Computed values

| Crystal | Symmetry | System | Method | Remark | Result |
|---|---|---|---|---|---|
| chalcopyrite CdSiAs₂ | - | Si_As center | r²SCAN with HSE06 band edges | - | number of unpaired electrons per defect of charge 0 1; number of unpaired electrons per defect of charge -1 0.00 |
| Sn₂O(CN₂) | Pccn | Mn_Sn center | r²SCAN with HSE06 band edges | - | number of unpaired electrons per defect of charge +1 4; number of unpaired electrons per defect of charge 0 5; number of unpaired electrons per defect of charge -1 4 |
| InNbO₄ | C2/m | Ni_Nb center | r²SCAN with HSE06 band edges | - | number of unpaired electrons per defect of charge -3 2 |
| GaAl3As4 | P-43m | As on Ga's site | r²SCAN with HSE06 band edges | - | number of unpaired electrons per defect of charge +2 0.00; number of unpaired electrons per defect of charge +1 1; number of unpaired electrons per defect of charge 0 0.00 |
| h-BN | P63/mmc | interstitial Ti | r²SCAN+rVV10 with HSE06 band edges | - | number of unpaired electrons per defect of charge +2 2; number of unpaired electrons per defect of charge +1 3; number of unpaired electrons per defect of charge 0 2; number of unpaired electrons per defect of charge -1 1 |
| ZnGa₂SiAs₄ | I4̄2m | Sn_Ga center | r²SCAN with HSE06 band edges | - | number of unpaired electrons per defect of charge +1 0.00; number of unpaired electrons per defect of charge 0 1 |
| Ba₄Sn₃O₁₀ | I4/mmm | Oᵢ center | r²SCAN with HSE06 band edges | further charges may be stable | number of unpaired electrons per defect of charge +1 1; number of unpaired electrons per defect of charge 0 0.00; number of unpaired electrons per defect of charge -2 0.00 |
| RbTiO(PO₄) | Pna2₁ | Cl_O center, site at 0.22 0.55 0.68, multiplicity 4, Wyckoff letter a | r²SCAN with HSE06 band edges | - | number of unpaired electrons per defect of charge +1 0.00; number of unpaired electrons per defect of charge 0 1 |
| ordered MgSe₀.₇₅S₀.₂₅ | Pmn2₁ | Al_Mg center, site at 0 0.83 0.48, multiplicity 2, Wyckoff letter a | r²SCAN+rVV10 with HSE06 band edges | further charges may be stable | number of unpaired electrons per defect of charge +1 0.00; number of unpaired electrons per defect of charge 0 1 |
| Ba5Pt2O9 | P321 | Y on Ba's site, site 2d at 1/3 2/3 0.25 | r²SCAN with HSE06 band edges | - | number of unpaired electrons per defect of charge +1 0.00; number of unpaired electrons per defect of charge 0 1; number of unpaired electrons per defect of charge -1 0.00 |
| In2TeSe4 | I4/m | interstitial Se | r²SCAN+rVV10 with HSE06 band edges | - | number of unpaired electrons per defect of charge +2 0.00; number of unpaired electrons per defect of charge +1 1; number of unpaired electrons per defect of charge 0 0.00; number of unpaired electrons per defect of charge -2 0.00 |
| C₇H₆Cl₂N₄ | P2₁/c | O_Cl center, Wyckoff position 4e at (0.39, 0.1, 0.78) | r²SCAN+rVV10 with HSE06 band edges | - | number of unpaired electrons per defect of charge 0 1; number of unpaired electrons per defect of charge -1 0.00 |